Simulation summary

Within DD-r2SCANH, orthorhombic ordered Rb0.5K0.5NaSe0.5S0.5 (Imm2) is found to have a calculated band gap of 4.39 eV.

Within GW (G₀W₀@HSE06), monoclinic ordered InP0.6As0.2Sb0.2 (Cm) (+2.25% (001) biaxial strain, out-of-plane dimension fixed) is found to have a calculated band gap of 0.51 eV.

orthorhombic ordered In0.4Ga0.4Al0.2N (Imm2) was studied in r²SCAN, where its calculated band gap equals 1.01 eV.

trigonal Cd6SSe4Te (P3m1) was studied in r²SCAN, where its calculated band gap equals 0.45 eV.